Calculated properties

Q: What does ωB97M-V//ωB97X-D3(BJ) give for the gas-phase abstraction SiH(N(CH3)2)3 + H → Si(N(CH3)2)3 + H2 (remark: this method missed its lab check on activation energies; part of the path wasn't followed, so the barrier may be higher)?
A: The Δ‡H at 298 K (doublet PES, referenced to separated reactants) is 10.5 kJ mol⁻¹.

Q: What does PBEsol at r2SCAN's lattice give for C on O's site next to Y on Hf's site in monoclinic HfO2 (P21/c) (charge +3, at a 3-fold site of O, C1 symmetry, local vibrational mode: the 2nd highest of 2) (remark: its lab check passed, but had no case like this)?
A: The vibrational frequency in the harmonic approximation is 1266 1/cm.

Task: estimate the DD-RSH-CAM result for B on S's site in zinc-blende CdS (F-43m).
Answer: shortest B–S bond length, q = +3 1.82 Å, displacement of B from the lattice site in charge state +3 3.08 Å, shortest B–S bond length, q = +1 1.82 Å, displacement of B from the lattice site in charge state +1 2.91 Å, shortest B–Cd bond length, q = -1 2.26 Å and displacement of B from the lattice site in charge state -1 0.08 Å

Task: estimate the DFT-r2SCAN result for the O-site N dopant in amorphous InGaZnO (In/Ga/Zn = 2/1/2) (nearest neighbors of the original O atom: Zn (1.88 Å), Ga (2.07 Å), In (2.16 Å), In (2.34 Å)) (remark: a learned potential made the glass; not checked against measurements, and a related check on crystals missed; one site in one model).
Answer: incorporation energy of ½N₂ into the O vacancy (initial charge 0, final charge -1, Fermi energy at the CBM, negative if exothermic) 0.26 eV and incorporation energy of ½N₂ into the O vacancy (initial charge +2, final charge -1, Fermi energy at the CBM, negative if exothermic) 1.14 eV

Q: What does PBEsol ΔSCF on r2SCAN+rVV10 geometries give for a Cl atom (bonded to 3 Ru of the surface) of reacted ClF3 (split into Cl (on Ru) and 3 × F (on Ru)) on bare Ru(0001) slab (coverage 0.99 × 10¹⁴ cm⁻²) (remark: not checked against measurements; other products may be lower)?
A: The ΔBE(Cl 2p3/2) vs. Cl bonded to 3 F in gas-phase ClF₃, after adding the work function Φ of the adsorbate-free surface is -8.40 eV.

Q: What does binary-encounter-Bethe (BEB) theory on Hartree-Fock orbitals with an ωB97M-V threshold give for gaseous SiH2(NMe2) (name: (dimethylamido)dihydridosilicon) (remark: not checked against measurements)?
A: The electron-impact TICS at 8 eV is 0.188 Å², the electron-impact TICS at 10 eV is 0.574 Å², the electron-impact TICS at 12 eV is 1.05 Å², the electron-impact TICS at 15 eV is 2.11 Å², the electron-impact TICS at 20 eV is 4.61 Å² and the electron-impact TICS at 30 eV is 8.36 Å².

Q: What does CCSD(T)//ωB97X-D3(BJ) give for WClBr₃ → WBr₃ + Cl (gas phase) (remark: not checked against measurements)?
A: The bond dissociation energy at 0 K is 3.80 eV.

Task: estimate the rev-vdW-DF2//r2SCAN+rVV10 result for the reaction Ru(EtCp)2 → Ru(EtCp)* + EtCp* (Ru(EtCp)2 = bis(ethylcyclopentadienyl)ruthenium) at a full inhibitor layer of hexanethiol (bound by HexSH → C6H13S* + ½ H2; 6.1 per nm²), less one molecule per cell, on bare Cu(111) (1.48 nm² cell) (remark: not checked against measurements; from a constrained structure, not a true saddle; the inhibitors move aside, over an unknown barrier).
Answer: apparent activation energy relative to the separated reactants 5.97 eV, ΔE‡ (from the adsorbed state) 6.51 eV and shift of the transition-state energy by the inhibitor, inhibited less uninhibited surface, each at its best site 5.87 eV